Simulation summary

Compound, Symmetry, Method, Volume [Å³ per atom]
MnNi7, P-6m2, PBEsol, 10.6